We ran ωB97M-V with measured sublimation enthalpies on the reaction Ni(CH2CHCH2)Cp(g) → Ni(s) + CpH(g) + 1/3 CH3CHCH2(g) + C2H2(g) (remark: this method missed its lab check) and found that its ΔH_298K for the reaction is 0.77 eV.
When the gas-to-solid reaction forming one MoSi2(s) from MoBr4(g) and 12 SiHCl3(g), with 4 SiBrCl3(g), 6 SiCl4(g) and 6 H2(g) as by-products is calculated with ωB97M(2) with measured sublimation enthalpies and rev-vdW-DF2's formation energy of the solid (remark: the same calculation in ωB97M-V missed its lab check), the ΔH_298K for the reaction is -4.18 eV.
We ran ωB97M(2) with measured sublimation enthalpies on the reaction Pt(acac)2(g) + 19 O3(g) → Pt(s) + 6 CO2(g) + 4 CO(g) + 19 O2(g) + 7 H2O(g) (acac: acetylacetonate) (remark: the same calculation in ωB97M-V missed its lab check) and found that its ΔH_298K for the reaction is -74.52 eV.
We ran ωB97M(2) with measured sublimation enthalpies and rev-vdW-DF2's formation energy of the solid on the reaction Ti(N(CH3)2)3Cp(g) + 2 SiHCl3(g) → TiSi(s) + SiCl4(g) + 4 C2H4(g) + 3 HCN(g) + 2 H2(g) + 2 HCl(g) (remark: the same calculation in ωB97M-V missed its lab check) and found that its ΔH_298K for the reaction is 7.83 eV.